PbTiO<sub>3</sub> (I4/mcm, #140), under 8 GPa pressure by DFT (PBE) → lattice constant a 5.524 Å, lattice constant c 7.849 Å, density 8.403 g/cm³, mean distance to the nearest neighbour 2.101 Å, shortest distance from O to its first shell of neighbours 1.959 Å, longest distance from O to its first shell of neighbours 1.962 Å; vs measured: PbTiO3 (P4mm) at ambient pressure: density = 7.94 g/cm³
Co<sub>2</sub>Ge (P6<sub>3</sub>/mmc, #194), under 15 GPa pressure by DFT (PBEsol) → lattice constant a 3.877 Å, lattice constant c 4.817 Å, density 10.09 g/cm³, mean distance to the nearest neighbour 2.295 Å, mean distance from the Co site to its first shell of neighbours 2.484 Å; vs measured: Co2Ge (NiAs type, P63/mmc) at ambient pressure: a = 3.917, c = 5.045 Å; Co2Ge (hexagonal, P63/mmc) at ambient pressure: density = 8.91 g/cm³ (theoretical)
YSc<sub>3</sub>AlN<sub>5</sub> (R3m, #160) by DFT (PBE) → lattice constant a 3.202 Å, lattice constant c 39.03 Å, density 4.613 g/cm³, mean distance to the nearest neighbour 2.242 Å
ZrNbCN (P4/mmm, #123), (001) biaxial strain, ε = +3.6% by DFT (PBEsol) → lattice constant a 3.290 Å, lattice constant c 4.480 Å, density 7.195 g/cm³, mean distance to the nearest neighbour 2.240 Å, shortest distance from N to its first shell of neighbours 2.240 Å, longest distance from N to its first shell of neighbours 2.326 Å